Relaxed structures from a DFT study of the reaction SiH2I2* → SiHI2* + H* on Ni-terminated δ-Ni2Si(100) (axes b < a < c) precovered with 5.7 I per nm²

They can include metastable forms and reference structures, such as a clean host or a free molecule. Learned potentials proposed many of the starting structures, and made any amorphous part.

A slab (I6Ni48Si24), relaxed in rev-vdW-DF2 with the first 32 atoms held:
78
Lattice="10.2355 0 0 -0.551 10.2207 0 0 0 25" pbc="T T F"
Ni 0.311 1.679 6
Ni 7.85 4.234 6
Ni 5.154 6.789 6
Ni 2.457 9.344 6
Ni 4.737 0.949 6.646
Ni 2.041 3.504 6.646
Ni 9.58 6.059 6.646
Ni 6.883 8.614 6.646
Si 9.008 0.055 6.872
Si 6.311 2.61 6.872
Si 3.615 5.165 6.872
Si 0.918 7.72 6.872
Si 2.542 1.332 7.232
Si -0.155 3.887 7.232
Si 7.384 6.443 7.232
Si 4.687 8.998 7.232
Ni 8.507 2.226 7.459
Ni 5.81 4.782 7.459
Ni 3.114 7.337 7.459
Ni 0.417 9.892 7.459
Ni 6.777 0.401 8.104
Ni 4.081 2.956 8.104
Ni 1.384 5.511 8.104
Ni 8.923 8.067 8.104
Ni 0.762 2.154 8.508
Ni 8.3 4.709 8.508
Ni 5.604 7.264 8.508
Ni 2.907 9.819 8.508
Ni 9.268 0.329 9.154
Ni 6.571 2.884 9.154
Ni 3.874 5.439 9.154
Ni 1.178 7.994 9.154
Si 4.987 1.212 9.335
Si 2.302 3.766 9.326
Si 9.836 6.33 9.3
Si 7.131 8.889 9.326
Si 8.748 2.475 9.764
Si 6.045 5.036 9.763
Si 3.341 7.582 9.77
Si 0.649 10.132 9.77
Ni 2.778 1.576 9.928
Ni 0.097 4.148 9.893
Ni 7.631 6.708 9.893
Ni 4.918 9.246 9.928
Ni 7.176 0.844 10.569
Ni 4.502 3.379 10.569
Ni 1.831 5.948 10.609
Ni 9.335 8.537 10.609
Ni 0.388 1.715 11.026
Ni 7.917 4.304 11.044
Ni 5.185 6.867 11.026
Ni 2.508 9.399 11.008
Ni 9.593 6.072 11.536
Ni 4.724 0.935 11.602
Ni 2.056 3.474 11.579
Ni 6.852 8.628 11.579
Si 8.976 0.032 12.002
Si 6.294 2.591 11.981
Si 3.594 5.132 12.002
Si 0.894 7.695 11.968
Ni 8.501 2.216 12.196
Si -0.169 3.844 12.165
Ni 5.8 4.775 12.195
Si 7.342 6.426 12.165
Si 2.551 1.297 12.277
Ni 3.073 7.303 12.317
Si 4.652 9.005 12.276
Ni 0.385 9.85 12.316
Ni 6.779 0.41 13.034
Ni 4.09 2.959 13.034
Ni 1.283 5.411 13.049
Ni 8.829 7.96 13.049
I 1.497 0.368 14.676
I 3.774 7.908 14.677
I 5.607 1.866 14.84
I 2.61 4.098 14.809
I 9.836 6.329 14.758
I 7.443 9.211 14.809
